DFT results

Calculations on PtFe₂Cr in No. 139 with r2SCAN meta-GGA yield a CIE L* of 80, a CIELAB a* of 1, a CIELAB b* of 0.00 and a chroma in the CIE L*a*b* colour space of 1.
With r2SCAN meta-GGA, we obtain for Sc5Al4 in P63/mcm a ΔHf of -0.4 eV atom⁻¹.